{"compound": "CoPdTi4", "space_group": "P4/mmm", "method": "DFT (r2SCAN)", "formation energy [eV/atom]": -0.37}